| crystal | space group | system | functional | remark | formation energy [eV] | expt. |
|---|---|---|---|---|---|---|
| PbPd₂Y₂ | P4/mbm | neutral point defect V(Pb), 30-atom cell, from the pure elements | r²SCAN | - | 2.30 | - |
| La₄O₄Se₃ | Amm2 | neutral point defect V(Se) (5-fold site), 33-atom cell, from the pure elements | LDA | doubtful: it includes the strain energy of another functional's geometry | 1.00 | - |
| Zn4S3Se | P3m1 | neutral Zn vacancy (site 4 of 4), 32-atom cell, from the pure elements | GGA-PBEsol | - | 3.17 | - |
| Ni2PAs | C2/m | neutral Ni vacancy (next to 2 As, 2 Ni and 4 P), 32-atom cell, from the pure elements | PET-OMat-S (machine-learned potential) | - | 1.05 | - |
| orthorhombic FeSe₂ | - | neutral point defect Fe(Se), 24-atom cell, Se-rich | MACE-MPA-0 (machine-learned potential) | - | 3.29 | - |
| tetragonal Bi₂Pd | - | neutral point defect Bi(Pd), 27-atom cell, Pd-rich | r²SCAN+D3(BJ) | - | 2.62 | - |
| ThCr2Si2-type Ir₂Si₂Y | - | neutral point defect V(Y), 25-atom cell, from the pure elements | PET-MAD-S 1.6 (machine-learned potential) | - | 4.18 | - |
| In₃Ni₂ | P3̄m1 | neutral point defect V(In) (11-fold site), 30-atom cell, Ni-rich | GGA-PBE | doubtful: it includes the strain energy of another functional's geometry | 1.03 | - |
| ordered Hf₀.₅Ti₀.₅O₂ | Cm | neutral point defect V(Hf) (site 2 of 2), 36-atom cell, from the pure elements | r²SCAN+D3(BJ) | doubtful: it includes the strain energy of another functional's geometry | 18.33 | - |
| Cu2SeTe | Pmm2 | neutral Se vacancy, 32-atom cell, from the pure elements | LDA | doubtful: it includes the strain energy of another functional's geometry | 1.11 | - |
| CoNiSi₆Ti | P3m1 | neutral point defect Co(Si) (next to 3 Co, 6 Si and 1 Ti), 36-atom cell, from the pure elements | GGA-PBEsol | - | 0.93 | - |
| O₄ScTa | Pc | neutral point defect V(O) (site 2 of 4), 24-atom cell, from the pure elements | SCAN | doubtful: it includes the strain energy of another functional's geometry | 6.42 | - |
| AlAs₄Ga₅P₂ | Pm | neutral point defect Al(P) (next to 1 Al and 3 Ga), 24-atom cell, from the pure elements | GGA-PBEsol | - | 2.76 | - |
| ordered ZrGe₀.₅Si₀.₅O₄ | I4̄ | neutral point defect Si(Zr) (site 2 of 2), 24-atom cell, from the pure elements | r²SCAN | doubtful: it includes the strain energy of another functional's geometry | 6.18 | - |
| rock-salt TiN | Fm-3m | neutral Ti vacancy, 32-atom cell, Ti-rich | PET-MAD-S 1.6 (machine-learned potential) | - | 3.27 | - |
| ordered Zn₀.₂₅Cd₀.₇₅S | P4̄3m | neutral point defect V(S), 32-atom cell, from the pure elements | LDA | doubtful: it includes the strain energy of another functional's geometry | 3.28 | - |
| ordered Zr₀.₇₅Ti₀.₂₅O₂ | I4̄2m | neutral point defect V(O) (4-fold site), 24-atom cell, from the pure elements | SevenNet-l3i5 (machine-learned potential) | - | 5.54 | - |
| hcp Ru | P63/mmc | neutral Ru interstitial, 36-atom cell, from the pure elements | GFN1-xTB (tight binding) | - | 7.25 | - |
| Al₄GeO₈ | C2/m | neutral point defect Hᵢ, 26-atom cell, from the pure elements | MACE-MPA-0 (machine-learned potential) | - | 0.49 | - |
| body-centered cubic Mo | - | neutral point defect V(Mo), 32-atom cell, from the pure elements | r²SCAN+SOC | doubtful: it includes the strain energy of another functional's geometry | 3.13 | Mo (Im-3m): vacancy formation energy 3 eV (positron annihilation) |
| quartz-type GeO₂ | - | neutral point defect V(O), 27-atom cell, O-rich | r²SCAN+D3(BJ)-ATM | - | 3.41 | - |
| Ge₃Si₇Sn₂ | P3m1 | neutral point defect V(Ge) (site 1 of 3), 36-atom cell, from the pure elements | r²SCAN | - | 3.42 | - |
| ordered Sn₀.₂Si₀.₈C | R3m | neutral point defect V(Si) (site 2 of 4), 40-atom cell, from the pure elements | GGA-PBEsol | - | 7.08 | - |
| NiPO3 | C2/m | neutral Ni-on-P antisite, 30-atom cell, from the pure elements | rev-vdW-DF2 | not the ground state | 2.60 | - |
| β-CuGaO₂ | - | neutral point defect V(Ga), 32-atom cell, from the pure elements | GGA-PBE | doubtful: it includes the strain energy of another functional's geometry | 2.64 | - |
| InAlO3 | R32 | neutral O interstitial, 40-atom cell, from the pure elements | SevenNet-l3i5 (machine-learned potential) | - | 1.77 | - |
| Bi₃Ga₂In | P3m1 | neutral point defect Liᵢ, 24-atom cell, from the pure elements | SevenNet-l3i5 (machine-learned potential) | - | -0.64 | - |
| MnO | R3̄m | neutral point defect Liᵢ, 28-atom cell, O-rich | GGA-PBE | doubtful: it includes the strain energy of another functional's geometry | 2.72 | - |
| ordered W₀.₅Mo₀.₅Si₂ | Cmmm | neutral point defect V(Mo), 36-atom cell, from the pure elements | PET-OMAD-S (machine-learned potential) | - | 3.83 | - |
| beta-Si3N4 | P63/m | neutral N vacancy (site 1 of 2), 42-atom cell, N-rich | PBEsol+D3(BJ) | doubtful: it includes the strain energy of another functional's geometry | 6.21 | - |
| C₃Mo₂W | P6̄m2 | neutral point defect V(W), 24-atom cell, from the pure elements | LDA | doubtful: it includes the strain energy of another functional's geometry | 6.69 | - |
| ordered Ga₀.₅Al₀.₅P₀.₅As₀.₅ | Pmm2 | neutral point defect V(P) (site 3 of 3), 24-atom cell, from the pure elements | GGA-PBEsol | doubtful: the cells may differ in a second way, such as a distortion that only some of them made, so their differences needn't come from the stated change | 3.42 | - |